{"compound": "1T-tin disulfide", "system": "Br_S center, 1 in every 18 substituted", "method": "rev-vdW-DF2", "substitutional energy [eV]": -0.06}
{"compound": "In7 Sn5", "space_group": "Pmm2", "system": "Al_Sn center (next to 6 In and 6 Sn), 10% Al substitution", "method": "mBEEF", "remark": "doubtful", "mean density of states in a window of roughly ±0.4 eV centred on E_F [states/eV per atom]": 0.412}
{"compound": "C4 Nb2 Ti3(001) surface", "space_group": "C2/m", "system": "19.6 Å thick film", "method": "HSE06 hybrid DFT", "mean density of states in a window of roughly ±0.2 eV centred on E_F [states/eV per atom]": 0.343}
{"compound": "Ce1 O6 Ti2(10-11) surface", "space_group": "P-31m", "system": "13.0 Å thick film", "method": "HSE06 hybrid DFT", "E_surf [J/m^2]": 0.72}
{"compound": "Ba1 Rh2 Zn1(11-20) surface", "space_group": "R-3m", "system": "11.1 Å thick film", "method": "r2SCAN+SOC", "mean density of states in a window of roughly ±0.2 eV centred on E_F [states/eV per atom]": 0.844}
{"compound": "Ge3 Si2", "space_group": "I-4m2", "system": "Ge_Si^{0} center (site 1 of 2), 30-atom cell, Si-rich growth conditions", "method": "PET-OMat-S (machine-learned potential)", "defect formation enthalpy ΔH_f [eV]": -0.07}
{"compound": "Co1 Fe1 Pt1", "space_group": "I4mm", "method": "MACE-MPA-0 (machine-learned potential)", "cell volume per atom [Å^3/atom]": 13.1}
{"compound": "As2 P1 Y3", "space_group": "C2/m", "method": "DFT (PBEsol)", "mean density of states in a window of roughly ±0.4 eV centred on E_F [states/eV per atom]": 0.135}
{"compound": "Cd1 Mg1 Se1 Te1(11-20) surface", "space_group": "R3m", "system": "6.6 Å thick film", "method": "PET-MAD-S 1.6 (machine-learned potential)", "E_surf [J/m^2]": 0.39}
{"compound": "Ag1 As1 O4 Zn1(100) surface", "space_group": "I-4", "system": "7.5 Å thick film", "method": "DFT (PBEsol)", "E_vac − E_VBM [eV]": 6.55}
{"compound": "ZrPtGe", "space_group": "Pnma", "system": "(001) surface, 7.7 Å film", "method": "HSEsol", "remark": "doubtful: it includes the strain energy of another functional's geometry", "E_surf [J/m^2]": 2.57}
{"compound": "iodosyl trifluoride", "space_group": "P2_12_12_1", "system": "Sn_I center, 25% Sn substitution", "method": "r2SCAN+D3(BJ)", "average bond length at the dopant site (4 nearest neighbors) [Å]": 1.965}
{"compound": "Au5 Pd4 Sc1(001) surface", "space_group": "P-1", "system": "18.2 Å thick film", "method": "MACE-MPA-0 (machine-learned potential)", "E_surf [J/m^2]": 1.12}
{"compound": "SrPd4Si4", "space_group": "I4/m", "system": "(100) surface, 8.3 Å film", "method": "DFT (PBEsol)", "mean density of states in a window of roughly ±0.2 eV centred on E_F [states/eV per atom]": 0.294}
{"compound": "MgC5P2H16O9Cl2", "space_group": "P-1", "system": "V_C^{0} center (site 3 of 5), simulation box of 70 atoms", "method": "DSH", "computed max. energy gap near E_F [eV]": 8.946, "computed energy gap between occupied and unoccupied states [eV]": 8.946}
{"compound": "NbCo4Ni", "space_group": "F-43m", "method": "v2-sregTM", "mean density of states in a window of roughly ±0.4 eV centred on E_F [states/eV per atom]": 1.263, "spin polarization P close to the Fermi level [%]": -58.62, "highest spin moment of any atom [μB]": 1.427}
{"compound": "Au1 In3 Pd5", "space_group": "P6_3/mcm", "method": "HSE06 hybrid DFT", "mean density of states in a window of roughly ±0.4 eV centred on E_F [states/eV per atom]": 0.291}
{"compound": "powellite (calcium molybdate)", "system": "(001) facet, 11.3 Å thick film", "method": "DFT (PBEsol)", "E_surf [J/m^2]": 0.47}
{"compound": "Ge3 Y5", "space_group": "P6_3/mcm", "system": "Sc_Y center (8-fold site), 1 in every 20 substituted", "method": "DFT-LDA", "mean density of states in a window of roughly ±0.4 eV centred on E_F [states/eV per atom]": 0.690}
{"compound": "Pd13 Te3", "space_group": "Fd-3m", "system": "S_Te center (site 2 of 2), 1 in every 6 substituted", "method": "DFT (PBEsol)", "substitutional energy [eV]": 0.79}
{"compound": "Hf1 Ru1 Si1(100) surface", "space_group": "Pnma", "system": "15.9 Å thick film", "method": "WC", "remark": "doubtful: it includes the strain energy of another functional's geometry", "E_surf [J/m^2]": 2.81}
{"compound": "Pt4PdZn5", "space_group": "P4/mmm", "system": "(110) surface, 8.0 Å film", "method": "r2SCAN+SOC", "work function [eV]": 4.65}
{"compound": "hexagonal chromium disilicide", "system": "Mo_Cr center, 1 in every 9 substituted", "method": "BLYP", "remark": "doubtful: it includes the strain energy of another functional's geometry", "substitutional energy [eV]": -0.22}
{"compound": "H4 Mg3 O9 Si2", "space_group": "P31m", "measured": "H4 Mg3 O9 Si2 (chrysotile): formation enthalpy -4361.7 kJ/mol (298.15 K)", "method": "r2SCAN+rVV10", "formation enthalpy [eV/atom]": -2.46}